a free-standing (110) film of 2 cation layers cut from tetragonal (P42/nmc) Hf0.5Zr0.5O2, indexed on a 3.6 × 3.6 × 5.2 Å cell, Hf and Zr in alternate planes, with 2 H2O taken up on each face per 26 Å² cell / r2SCAN+rVV10 (remark: not checked against measurements; sensitive to the arrangement of H; the k-mesh can miss a band edge) / bulk-referenced electron affinity (average of the two surfaces): 1.10 eV
free-standing (100) slab of monoclinic (P21/c) HfO2 with 6 cation layers, 1 × (2 N replacing 3 O) per surface in a 27 Å² cell / r2SCAN+rVV10 (remark: not checked against measurements; the k-mesh can miss a band edge) / electron affinity from the bulk band edge for the surface with the higher vacuum level: 1.53 eV / electron affinity E_vac − EC (bulk EC, lower of the two faces' vacuum levels): 1.42 eV
free-standing ZrO2 slab (parent phase: polar orthorhombic Pca21, orientation: (001), cation layers: 6), polarization along c, 1 Cl⁻ adsorbed on the positive surface and 1 H⁺ on the negative surface per 27 Å² cell / r2SCAN+rVV10 (remark: not checked against measurements; sensitive to the arrangement of H; the k-mesh can miss a band edge) / bulk-referenced electron affinity (positive polarization face): 2.79 eV / bulk-based EA of the negatively polarized surface: 2.48 eV